## NiAsO2 in R-3m
r2SCAN+U results
permittivity at 633 nm (ε1): -4.8
permittivity at 633 nm (ε2): 7.9